{"formula": "FeRuF6", "sg": "No. 2", "xc": "r2SCAN+rVV10", "mass density [g/cc]": 4.37, "ΔE vs. competing phases [meV/atom]": 56, "atomization energy per atom [eV atom⁻¹]": 4.32}
{"formula": "alpha-hafnium nitride bromide", "xc": "r2SCAN+D4", "mass density [g/cc]": 7.05, "ΔE vs. competing phases [meV/atom]": 11}
{"formula": "YZr5Pb2Se", "sg": "No. 38", "xc": "r²SCAN", "mass density [g/cc]": 8.29, "ΔE vs. competing phases [meV/atom]": 70, "atomization energy per atom [eV atom⁻¹]": 5.13, "density of states at the Fermi level [per eV per atom]": 0.34}
{"formula": "CaLa3CuBi4", "sg": "No. 160", "xc": "PBE", "mass density [g/cc]": 7.51, "ΔE vs. competing phases [meV/atom]": 36, "atomization energy per atom [eV atom⁻¹]": 3.99, "density of states at the Fermi level [per eV per atom]": 0.16}
{"formula": "LiGe2N3", "sg": "No. 36", "xc": "PBE", "mass density [g/cc]": 4.71, "ΔE vs. competing phases [meV/atom]": -128, "atomization energy per atom [eV atom⁻¹]": 4.45}
{"formula": "Li2SiO3 (lithium metasilicate)", "sg": "No. 36", "xc": "r2SCAN+rVV10", "mass density [g/cc]": 2.58, "ΔE vs. competing phases [meV/atom]": -45, "atomization energy per atom [eV atom⁻¹]": 5.53, "measured": "density = 2.48 g/cm³"}
{"formula": "MnSi2O5", "sg": "No. 15", "xc": "r2SCAN+U", "mass density [g/cc]": 4.08, "ΔE vs. competing phases [meV/atom]": 70}
{"formula": "Li7Al", "sg": "No. 225", "xc": "PBE", "mass density [g/cc]": 0.87, "ΔE vs. competing phases [meV/atom]": 22, "atomization energy per atom [eV atom⁻¹]": 1.88, "density of states at the Fermi level [per eV per atom]": 0.47}